Crystal  Case  Functional  Remark  Ir 4f7/2 BE (vs. EF, one-point calibration to experiment) [eV]  Binding energy offset of the iridium 4f7/2 photoemission peak from the substrate's own peak [eV]  Initial-state part of BE(Ir 4f7/2) − BE(substrate Ir 4f7/2) [eV]  Final-state term of ΔEB(Ir 4f7/2) relative to the substrate peak [eV]
Ir(111)-(2×2)-O (θ = 1/4, fcc sites)  surface Ir atom (bonded to 9 Ir, and to F of the adsorbate; 1.3 Å below the adsorbate-free surface's top heavy atom) beside intact adsorbed CF3, adsorbed at an areal density of 0.98/nm²  r2SCAN ΔSCF on r2SCAN+rVV10 geometries  its lab check passed, but had no case like this; a bond of the surface opens  60.30  -0.50  -0.46  -0.04